Computed values

Compound, Space group, Case, Functional, Remark, Result
hydroxylated (-111) face of monoclinic-phase HfO₂ bearing 2.3 terminal and 2.3 bridging OH groups per square nanometer, -, "N atom (in C6H18N3Zr; bonded to 2 C and Zr, and to Hf of the surface; one of 2 alike) of reacted Zr(NMe2)4 (split into C6H18N3Zr (on Hf and O) and C2H7N (with H from the slab, with no bond to the surface)), adsorbate coverage of 0.76 per nm²", r2SCAN on r2SCAN+rVV10 geometries, other products may be lower, "Bader charge of N (ground state) -1.31 e; Bader charge of N (with the core hole, counting its charge) -1.22 e; adsorbate's gain of Bader electrons with the core hole (which overstates the charge transfer) 0.22; range of the initial-state N 1s shifts over the like atoms (highest less lowest) 0.17 eV"
bond-switching model of amorphous SiO₂ at normal density, -, "one CO2 molecule, at rest in the deepest energy well of a single cell, centered 2.68 Å from the closest atom of the undisturbed matrix, with a closest contact of 2.73 Å between C and O", r2SCAN+rVV10, the glass is a bond-switching model, harmonic wavenumber of the guest with the glass held still (highest mode) 2420 cm-1; harmonic wavenumber of the guest with the glass held still (2nd highest mode) 1360 cm-1; harmonic wavenumber of the guest with the glass held still (3rd highest mode) 640 cm-1; harmonic wavenumber of the guest with the glass held still (4th highest mode) 620 cm-1; harmonic wavenumber of the guest with the glass held still (5th highest mode) 160 cm-1; harmonic wavenumber of the guest with the glass held still (6th highest mode) 140 cm-1
Heusler MgNi2In, Fm-3m, "(110) top surface, current along [1-10], single crystal with fully diffuse surfaces", r2SCAN + a Boltzmann size-effect model, not checked against measurements; its bulk resistivity comes from a calculation that missed its lab check, square-wire resistivity at 295 K (5 nm wide) 24.0 μΩ cm; square-wire resistivity at 295 K (10 nm wide) 15.3 μΩ cm; square-wire resistivity at 295 K (20 nm wide) 10.8 μΩ cm
elementary step MoO₂Cl₂* → MoOCl₂* + O* on H-covered Mo(321) with 10.8 preadsorbed H atoms per nm², -, surface cell area 1.11 nm², optB88-vdW//rev-vdW-DF2, "the same calculation in rev-vdW-DF2 missed its lab check on clean surfaces' barriers; the layer rearranges into a higher form than its reference, and a lower one may exist", "energy of the transition state relative to the gas-phase reactant -3.83 eV; energy of the transition state less that on the clean surface, both relative to the gas 1.97 eV"
diamond cubic Si, Fd-3m, "S on Si's site, net spin 0 μB at charge +2 and 1 μB at charge +1", r2SCAN, such energies were too low in their lab check, vertical emission energy if radiative (electron capture at charge +2) 0.54 eV; vertical photoionization energy (electron release from charge +1) 0.59 eV; vertical emission energy if radiative (hole capture at charge +1) 0.19 eV; vertical photoionization energy (hole release from charge +2) 0.24 eV
the reaction HCOOH* → HCOO* + H* on Rh(111) precovered with 1.9 (Cp) per nm², -, 1.57 nm² cell, rev-vdW-DF2, this method missed its lab check on clean surfaces' barriers; an adsorbed state may be short-lived, activation barrier from the adsorbed reactant 0.20 eV
the gas-phase dissociative ionization e⁻ + SiHMe(OEt) → SiMe(OEt) + H⁺ + 2 e⁻, -, -, B2GP-PLYP-D3(BJ)//ωB97X-D3(BJ), not checked against measurements, thermochemical threshold energy at 0 K 15.84 eV
AlCl₂I(a) → AlClI(a) + Cl(a) on RhAl(110)-Al/Rh, -, -, harmonic transition-state theory on RPBE//rev-vdW-DF2, the saddle has no imaginary mode on a rigid slab, log10 of the reaction probability per collision from the gas (300 °C) 0.0